When Li3ScBi2 (P-3m1, no. 164) (on the lattice of Li3TbBi2) is calculated with LDA, the theoretical band gap is 0.00 eV. We ran GGA-PBEsol on AlBAs2 (R3m, no. 160) and found that its volume is 18.1 Å³ per atom. We ran HSE06+BSE on β-NaFeO2-type magnesium silicon nitride (+0.75% biaxial strain in the (100) plane) and found that its refractive index at 589 nm with excitons is 2.149. We ran PBEsol+D3 on Sr4O3F2 (C2/m, no. 12) and found that its volume is 18.2 Å³ per atom. We ran MS1 on ZrVSi2O7 (C2, no. 5) (remark: doubtful: it includes the strain energy of another functional's geometry) and found that its formation energy is -2.94 eV per atom. When In2Ga2Te5S (Cm, no. 8) is calculated with rVV10, the formation energy is -0.28 eV per atom. When θ-aluminum(III) oxide (C2/m, no. 12) (-1.5% uniaxial strain along [010], other dimensions held) is calculated with HSE, the theoretical band gap is 6.70 eV. In the lab, unstrained Al2O3 (θ, C2/m) shows a band gap of 7.4 eV. When Ru2AlNi (Pmm2) is calculated with r²SCAN, the resistivity at 300 K is 18.9 μΩ cm. We ran HSE on Rb2CrBr4 (I4/mmm) (on the lattice of Rb2CrCl4) and found that its net magnetic moment is 0.57 μB per atom. When MgIn2GeN4 (I-42m, no. 121) is calculated with vdW-DF2, the hole mass (harmonic mean over directions) is 0.193 m_e. When WPt3 (P63/mmc) is calculated with rev-vdW-DF2 (remark: doubtful: it includes the strain energy of another functional's geometry), the formation energy is -0.22 eV per atom. We ran GGA-PBEsol on Ga3AlP2N2 (Amm2) and found that its volume is 15.2 Å³ per atom.